First-principles data

With DD-r2SCANH, we obtain for rhombohedral NaSrSeCl (R3m) a calculated band gap of 4.8 eV.